First-principles data

gaseous IrCl(OH), name: chloro(hydroxo)iridium | ωB97M-V//ωB97X-D3(BJ) (remark: not checked against measurements) | electron affinity (vertical): 2.21 eV | AEA: 2.46 eV | negative-ion vertical detachment energy: 2.60 eV
gaseous Cu(OH)2, name: dihydroxocopper | PBE0-D3(BJ)//ωB97X-D3(BJ) (remark: not checked against measurements; the double hybrid and the other functionals disagree) | electron affinity (vertical): 2.15 eV | AEA: 2.31 eV | negative-ion vertical detachment energy: 2.76 eV
gaseous Si(SiH3)2, name: bis(silyl)silicon | PBE0-D3(BJ)//ωB97X-D3(BJ) (remark: not checked against measurements) | electron affinity (vertical): 1.88 eV | AEA: 2.17 eV | negative-ion vertical detachment energy: 2.32 eV
gaseous HfH, name: hafnium monohydride | CCSD(T)//ωB97X-D3(BJ) (remark: not checked against measurements) | electron affinity (vertical): 0.30 eV | AEA: 0.31 eV | negative-ion vertical detachment energy: 0.40 eV